MgLa3Al2 in P-3m1 | GGA-PBEsol | density of states within about 0.4 eV of the Fermi level: 0.750 states/eV per atom
GaAgS2 in Pna21, (010)-oriented surface, 7.9 Å thick film | LDA | ionization energy: 6.1 eV
Sr2Sn3O8 in C2/m, (110) surface, 16.7 Å film | r2SCAN+D3(BJ)-ATM | electron affinity: 3.1 eV
Sc2SiTe in R-3m | PET-MAD-S 1.6 (machine-learned potential) | lowest optical phonon at the zone centre (negative if imaginary): 132.9 cm⁻¹
LaCaS2 in P4/mmm, (110)-oriented surface, 14.3 Å thick film | HSE | theoretical band gap: 0.0 eV
WMoGe2Si2 in P4/mmm, (110) surface, 4.6 Å film | HSE12s+SOC | theoretical band gap: 0.0 eV
InMgLiO3 in Imm2, (010)-oriented surface, 8.6 Å thick film | SCAN (remark: doubtful: it includes the strain energy of another functional's geometry) | surface energy: 1.0 J/m²
GaCoFeSi in F-43m, neutral Ga on the Fe site (Ga(Fe)), 32-atom supercell | MS1 (remark: doubtful) | density of states within about 0.4 eV of the Fermi level: 0.388 states/eV per atom | spin polarisation near the Fermi level: 50.15 % | net spin moment of the cell: 4.617 μB | largest spin moment on one atom: 1.085 μB